Calculated properties

HSE06 predicts that orthorhombic INZn2 in Pnma has a theoretical energy gap of 2.99 eV.
r²SCAN+rVV10 predicts that monoclinic Al2Te5Ti in C2/m has a theoretical energy gap of 0.00 eV.
r²SCAN+U predicts that triclinic Fe2Mn6O18W3 in P1 has a theoretical energy gap of 1.99 eV.
HSE06 predicts that Ca2Si in Fm-3m has a theoretical energy gap of 1.02 eV. In experiments on Ca2Si (Pnma), the band gap is 0.9 eV (298 K).
r2SCAN predicts that tetragonal CoLaN in P4_2/mmc has a theoretical energy gap of 0.00 eV.
r²SCAN+rVV10 predicts that monoclinic GeO7Sb2 in P2_1/c has a theoretical energy gap of 1.58 eV.
HSE06 predicts that orthorhombic Fr2HSb in Pnma has a theoretical energy gap of 1.25 eV.
r2SCAN predicts that CoAlB3O7(OH) in Cmce has a theoretical energy gap of 1.77 eV.
r2SCAN predicts that orthorhombic BiO4Tl in Pmc2_1 (remark: without spin-orbit coupling) has a theoretical energy gap of 0.06 eV.
r2SCAN predicts that NaAgFe2S4 in P21 has a theoretical energy gap of 1.07 eV.
HSE06 with spin-orbit coupling gives orthorhombic Te2Th in Pnma a theoretical energy gap of 0.21 eV.
HSE06 gives orthorhombic BeCN2 in Pnma a theoretical energy gap of 3.30 eV.
r²SCAN+rVV10 predicts that orthorhombic Ni2S5Y2 in Pnma has a theoretical energy gap of 0.26 eV.
r2SCAN predicts that Ba3NiTe4 in P21/c has a theoretical energy gap of 0.00 eV.
r2SCAN predicts that triclinic Cu5Zr3 in P1 has a theoretical energy gap of 0.00 eV.
r²SCAN+U gives monoclinic Ga3LaO6 in P2_1/c (no spin) a theoretical energy gap of 3.85 eV.